First-principles data

Calculations on neutral antisite gallium on the aluminum sublattice (Ga_Al) (site 5 of 6) in GaAl6P6As [R3m] (42-atom cell, from the pure elements) with DFT (r2SCAN) yield a defect formation enthalpy ΔHf of 0.5 eV.